According to DFT-PBEsol, Ni3Ag2Cu2 in C2/m has a net magnetic moment of 0.02 μB per atom.

At the DFT-PBEsol level, GdY₃Ga₄O₁₂ in #6 shows a net magnetic moment of 0.35 μB per atom.